Simulation summary

Task: estimate the PBEsol result for a film with its surfaces parallel to the (110) planes of Ru3Ti5 (about 9 Å thick).
Answer: unit cell dimension a 4.313 angstrom, lattice constant b 12.55 angstrom, mean nearest-neighbour (NN) spacing 2.531 angstrom and separation of the outermost nuclei along the surface normal 6.457 angstrom

Q: What does r2SCAN give for BeGeSb2 [I-42d]?
A: The unit cell dimension a is 5.869 angstrom, the lattice parameter c is 11.79 angstrom, the density is 5.319 g/cm^3, the mean nearest-neighbour (NN) spacing is 2.499 angstrom and the shortest interatomic contact is 2.449 angstrom.

Q: What does r2SCAN give for Cr2Fe [Fmmm] (remark: doubtful: the cells may be in different spin or electronic states, so their differences needn't come from the stated change)?
A: The mean nearest-neighbour (NN) spacing is 2.436 angstrom and the shortest interatomic contact is 2.436 angstrom.

Q: What does r2SCAN give for the Mg_Cr defect in beta-CrAsO4 (1 in 8)?
A: The unit cell dimension a is 8.966 angstrom, the lattice constant b is 6.280 angstrom, the lattice parameter c is 4.791 angstrom, the average nearest-neighbor distance at the 6-coordinate dopant site is 2.070 angstrom and the ΔV_atom/V_atom is 0.316 %.

Task: estimate the r2SCAN result for the neutral Ta_Mo defect in trigonal MoTaCN [P-3m1, No. 164] (32-atom cell).
Answer: density of states within about 0.4 eV of the Fermi energy 0.287 states/eV per atom

Q: What does r2SCAN give for orthorhombic VKHFCl2 [Pmmm, No. 47]?
A: The magnetic moment per atom is 0.33 μ_B/atom.

Task: estimate the r2SCAN result for a neutral W vacancy (next to 2 Mo, 4 Ta and 2 W) in Ta2W3Mo2 [C2/m] (28-atom cell, from the pure elements) (remark: doubtful).
Answer: E_f 3.73 eV

Task: estimate the r2SCAN result for tetragonal Sn3Fe4Ge [P4/mmm, No. 123].
Answer: calculated band gap Eg 0.00 eV

Task: estimate the r2SCAN result for the neutral v_P defect (site 1 of 2) in tetragonal Mg2NaRbP2 [P4mm, No. 99] (24-atom cell, from the pure elements).
Answer: E_f 3.86 eV

Task: estimate the DD-RSH-CAM result for Cd5ZnSe6 [P1].
Answer: calculated maximum gap around the Fermi energy 2.039 eV and calculated HOMO-LUMO gap 2.039 eV

Q: What does LDA give for the neutral v_S defect (site 5 of 5) in monoclinic W3TaS5Se3 [Pm, No. 6] (24-atom cell) (remark: doubtful: the average over energy may be far from the value at the Fermi level itself, and can even change the other way)?
A: The density of states within about 0.4 eV of the Fermi energy is 0.161 states/eV per atom.

Task: estimate the PBEsol result for a nanosheet of monoclinic ZrHfS2Se2 [Pm, No. 6] (2 layers).
Answer: electron affinity χ 5.19 eV

Q: What does r2SCAN+D3(BJ) give for tetragonal IrCs2FCl5 [I4mm, No. 107]?
A: The calculated band gap Eg is 0.00 eV.

Task: estimate the PBEsol result for rhombohedral Ga4CoRu2Sc [R-3m, No. 166].
Answer: calculated band gap Eg 0.00 eV

Task: estimate the SevenNet-l3i5 (machine-learned potential) result for cubic AlNiCoTa(110) surface [F-43m, No. 216] (8.3 Å film).
Answer: surface energy per unit area 1.67 J/m²

Task: estimate the TPSSh result for Cd substituting for In (next to 4 As) in In5As3S3 [Pm] (1 in 15) (remark: doubtful).
Answer: calculated maximum gap around the Fermi energy 0.601 eV, total spin magnetic moment of the cell 0.000 Bohr magnetons and highest spin magnetic moment among all atomic sites 0.000 Bohr magnetons

Q: What does r2SCAN+rVV10 give for monoclinic Ta2PtTe6 [C2/m, No. 12]?
A: The density is 8.875 g/cm^3, the mean nearest-neighbour (NN) spacing is 2.712 angstrom, the unit cell dimension a is 13.69 angstrom, the lattice constant b is 3.599 angstrom, the lattice parameter c is 11.29 angstrom and the conventional unit cell angle β is 117.1 degrees.

Q: What does HSE06 give for the C_N defect (site 2 of 3) in monoclinic In4N3P [Pm, No. 6] (1 in 12)?
A: The calculated HOMO-LUMO gap is 0.000 eV.

Q: What does PBEsol+DMFT give for the S_Se defect in tetragonal Mn2Sr2OSe2F2 [I4/mmm, No. 139] (1 in 8)?
A: The largest persistent d-electron local moment in the paramagnet is 4.789 Bohr magnetons and the largest instantaneous d-electron local moment is 4.811 Bohr magnetons.

Q: What does HSE06 give for tetragonal PbPd2Sc2 [P4/mbm, No. 127]?
A: The density of states within about 0.4 eV of the Fermi energy is 0.417 states/eV per atom.

Task: estimate the HSE12s result for orthorhombic GaCuZrSe3 [Cmcm, No. 63].
Answer: calculated minimum vertical band gap 0.939 eV

Q: What does MS-PBEl give for monoclinic Ta4Se3S5 [Cm, No. 8] (remark: doubtful: it includes the strain energy of another functional's geometry)?
A: The formation energy from the elements is -0.83 eV per atom.

Q: What does r2SCAN give for orthorhombic Al4AgNiCo2(100) surface [Cmmm, No. 65] (12.1 Å film)?
A: The surface energy per unit area is 1.88 J/m².

Q: What does rev-vdW-DF2 give for a film with its surfaces parallel to the (100) planes of V2Ta3C5 (about 9 Å thick ({211} on the underlying cubic axes))?
A: The density of states within about 0.2 eV of the Fermi energy is 0.383 states/eV per atom.

Q: What does HSE06 give for the neutral v_Al defect (site 1 of 2) in tetragonal Al2BaS4 [P4/nbm, No. 125] (28-atom cell)?
A: The average displacement of first-nearest-neighbor atoms away from the defect site is -0.273 angstrom and the maximum displacement of a host atom from its unrelaxed position is 0.676 angstrom.

Q: What does r2SCAN give for a neutral Bi vacancy in Cs2LiBi [Cmcm] (32-atom cell)?
A: The average displacement of first-nearest-neighbor atoms away from the defect site is 0.066 angstrom and the maximum displacement of a host atom from its unrelaxed position is 0.156 angstrom.

Q: What does HSE06 give for rhombohedral NiMnF6(11-20) surface [R-3, No. 148] (12.4 Å film)?
A: The IP is 9.11 eV.

Q: What does HSE06 give for trigonal GaIn3PAs3(11-20) surface [P3m1, No. 156] (10.5 Å film)?
A: The calculated band gap Eg is 1.62 eV.

Task: estimate the r2SCAN result for the (010) surface of LaNiO3 [C2/c] (8.2 Å film) (remark: doubtful).
Answer: surface energy per unit area 1.28 J/m²

Task: estimate the r2SCAN result for the Li_Ga defect in tetragonal GaAgAu5 [P4/mmm, No. 123] (1 in 4).
Answer: density of states within about 0.4 eV of the Fermi energy 0.287 states/eV per atom

Task: estimate the r2SCAN+D3(BJ) result for tetragonal ZnAgAu2(110) surface [P4/mmm, No. 123] (8.5 Å film).
Answer: density of states within about 0.2 eV of the Fermi energy 0.267 states/eV per atom

Q: What does PET-OMAD-S (machine-learned potential) give for the (10-10) surface of TaIrRh [P63/mmc] (7.6 Å film)?
A: The surface energy per unit area is 2.65 J/m².